vertical PtSe2/WSSe heterostructure of monolayers by HSE06 with r²SCAN's spin-orbit shift => calculated bandgap of WSSe 1.90 eV, calculated bandgap of PtSe2 1.74 eV
vertical WSi2N4/PbI2 heterostructure of monolayers by HSE06 with r²SCAN's spin-orbit shift => calculated bandgap of PbI2 2.54 eV, calculated bandgap of WSi2N4 2.73 eV